Simulation summary

Formula	System	Theory	Remark	Segregation energy from a substitutional site in bulk Ru (negative if bound) [eV]
Mo at the Σ7 (0001) twist GB in hcp Ru	substituting on the most compressed Ru site, one solute atom per 1.33 nm²	r2SCAN	this method missed its lab check	-0.05